DFT results

crystal  system  theory  remark  result
rearranged F-containing amorphous Al<sub>2</sub>O<sub>3</sub> after replacement of 5.4 O/nm² with 2 F each  reaction O(surface) + F2(g) → 2 F(surface) + 1/2 O2(g), A = 1.11 nm² per surface cell  rev-vdW-DF2//r2SCAN+rVV10  not checked against measurements; a rebuilt layer, which a real surface needn't reach; one patch of a glass that a learned potential made  mean reaction energy (from zero up to this coverage) -4.30 eV
As dangling bond (backed by two Ga and one As) with added H near the interface of Al2O3 on As-terminated GaAs(001)  GaAs side of interface 2 with Al<sub>2</sub>O<sub>3</sub> (lower GaAs(001) face, As-terminated), distance 1.2 Å  DFT (r2SCAN)  one site in one model; a lower structure may be missing; not checked against measurements  binding energy (positive if bound) relative to a free H atom (Fermi level at the VBM of GaAs) 2.26 eV; binding energy (positive if bound) relative to a free H atom (Fermi level at mid-gap of GaAs) 1.83 eV; binding energy (positive if bound) relative to a free H atom (Fermi level at the CBM of GaAs) 1.40 eV
m-ZrO<sub>2</sub>(001) on a-SiO<sub>2</sub>  O atom (bonded to 4 Zr at 2.15 to 2.36 Å; 5.4 Å into the monoclinic ZrO2 from the interface) in a stack  PBEsol ΔSCF on HSE06 geometries  atoms' shifts narrowly missed their lab check; one small model of the interface  core-level O 1s binding-energy shift (relative to the mean line inside the monoclinic ZrO2) 0.24 eV; initial-state part of the O 1s shift (relative to the mean line inside the monoclinic ZrO2) 0.27 eV; final-state (screening) part of the O 1s shift (relative to the mean line inside the monoclinic ZrO2) -0.03 eV
Ir(111) surface with an ethylcyclopentadienyl adlayer  lateral cell area: 1.61 nm²  rev-vdW-DF2  not checked against measurements; a forced packing, past saturation  mean formation energy per adsorbate (4.3 per nm², against CH4(g) and H2(g)) 6.39 eV